First-principles data

compound; space group; system; theory; remark; calculated band gap [eV]; experiment
zinc-blende CdS; F-43m; at 6 GPa; PBE0; -; 2.81; CdS (sphalerite, F-43m) at ambient pressure: band gap = 2.4 eV
In8AsPSb6; #44; [100] axis strained by +1.5%, remaining dimensions unchanged; r2SCAN; doubtful: the gap is so narrow that the bands may be crossed or inverted; 0.03; -